Calculated properties

- Mn1 Pt2 Se6, neutral V_Se center (next to 1 Mn and 2 Pt) in a sheet, 27-atom simulation cell: r²SCAN thickness between the outermost atoms 2.828 Å, mean radial shift ⟨Δr⟩ of the defect's first neighbours (negative if inward) 0.039 Å, maximum host-atom displacement 0.205 Å
- H3 Hg1 P1 in P2_1/m, atomically thin sheet, N = 3 layers: r2SCAN+rVV10 thickness between the outermost atoms 16.57 Å, average interlayer spacing 5.596 Å